First-principles data

We ran GGA-PBEsol on HfMoN2 [P-6m2, hexagonal] and found that its near-Fermi-level density of states (DOS, window half-width ≈ 0.2 eV) is 0.289 states/eV per atom and its average electron speed at the Fermi level is 2.417 10⁵ m/s. When NiAs2 [Fm-3m, cubic] (+0.5% uniaxial strain along [110]) is calculated with GGA-PBE, the near-Fermi-level density of states (DOS, window half-width ≈ 0.2 eV) is 0.326 states/eV per atom, the average electron speed at the Fermi level is 5.455 10⁵ m/s, the strain energy is 0.068 meV/atom and the uniaxial stress (tension positive) is 0.296 GPa. We ran GGA-PBE on Au3InSn [P2/m, monoclinic] (on the lattice of Au3InBi) (remark: doubtful: the k-mesh, or the interpolation on it, may be too coarse) and found that its near-Fermi-level density of states (DOS, window half-width ≈ 0.2 eV) is 0.305 states/eV per atom. We ran r2SCAN meta-GGA on PbSi4CGe4 [Imm2, orthorhombic] (+1% biaxial strain in the (001) plane) (remark: doubtful) and found that its near-Fermi-level density of states (DOS, window half-width ≈ 0.2 eV) is 0.117 states/eV per atom. When Ni3Al [Fm-3m, cubic] (at 12 GPa) is calculated with DFT-LDA, the near-Fermi-level density of states (DOS, window half-width ≈ 0.2 eV) is 0.653 states/eV per atom and the average electron speed at the Fermi level is 3.302 10⁵ m/s. When Hf7Nb2 [P-6m2] is calculated with r2SCAN meta-GGA, the near-Fermi-level density of states (DOS, window half-width ≈ 0.2 eV) is 0.955 states/eV per atom. We ran r2SCAN meta-GGA on rhombohedral Ni3S2 and found that its near-Fermi-level density of states (DOS, window half-width ≈ 0.2 eV) is 0.421 states/eV per atom. We ran GGA-PBE on Cu3Au-type NbIr3 and found that its near-Fermi-level density of states (DOS, window half-width ≈ 0.2 eV) is 0.405 states/eV per atom and its average electron speed at the Fermi level is 6.035 10⁵ m/s. When NaCl-type ScBi is calculated with rSCAN, the near-Fermi-level density of states (DOS, window half-width ≈ 0.2 eV) is 0.159 states/eV per atom and the average electron speed at the Fermi level is 6.205 10⁵ m/s. We ran DFT-LDA on CuBrI [P-4m2, tetragonal] and found that its near-Fermi-level density of states (DOS, window half-width ≈ 0.2 eV) is 0.980 states/eV per atom, its modulus of rigidity (Hill average) is 8.51 GPa, its Hill-averaged Young's modulus is 23.32 GPa, its single-crystal elastic constant C11 is 44.52 GPa, its single-crystal elastic constant C12 is 22.89 GPa and its single-crystal elastic constant C13 is 24.77 GPa. When Ru2NS [Pmm2, orthorhombic] is calculated with revPBE, the near-Fermi-level density of states (DOS, window half-width ≈ 0.2 eV) is 0.571 states/eV per atom and the average electron speed at the Fermi level is 3.420 10⁵ m/s. We ran GGA-PBE on B2 HfCo [Pm-3m, cubic] (remark: doubtful) and found that its near-Fermi-level density of states (DOS, window half-width ≈ 0.2 eV) is 0.837 states/eV per atom and its spin polarization ratio near the Fermi energy is 3.25 %. When a nanosheet of CuSnO2 (+1.5% biaxial strain in its plane) is calculated with PW91 (remark: doubtful), the near-Fermi-level density of states (DOS, window half-width ≈ 0.2 eV) is 0.269 states/eV per atom. When Au [Fm-3m] is calculated with GGA-PBEsol, the near-Fermi-level density of states (DOS, window half-width ≈ 0.2 eV) is 0.295 states/eV per atom, the average electron speed at the Fermi level is 13.08 10⁵ m/s, the Hill-averaged Young's modulus is 74.11 GPa, the single-crystal elastic constant C11 is 181.2 GPa, the single-crystal elastic constant C12 is 160.7 GPa and the single-crystal elastic constant C44 is 47.55 GPa. When Au (Fm-3m) is measured, the Young's modulus is 80 GPa (fcc, 293 K), the C11 is 192.5 GPa (single crystal), the C12 is 157 GPa (fcc, single crystal, 298 K) and the C44 is 42 GPa (fcc, 298 K). When Co4NiPtCu2 [P2/m, monoclinic] is calculated with GGA-PBEsol, the near-Fermi-level density of states (DOS, window half-width ≈ 0.2 eV) is 1.184 states/eV per atom, the spin polarization ratio near the Fermi energy is -69.26 % and the maximum atom-resolved spin moment is 1.706 μ_B. When bcc Sn is calculated with GGA-PBEsol, the near-Fermi-level density of states (DOS, window half-width ≈ 0.2 eV) is 0.572 states/eV per atom, the average electron speed at the Fermi level is 14.97 10⁵ m/s and the relative total energy (P63/mmc phase taken as zero) is -18.83 meV/atom.